First-principles data

- Mn3Co3Ga2 (Pmmm): DFT (r2SCAN) atomic volume 13 Å³ per atom
- tetragonal Li2PbGeS4 (I-42m): DFT (r2SCAN) total magnetic moment per atom 0.0 μB per atom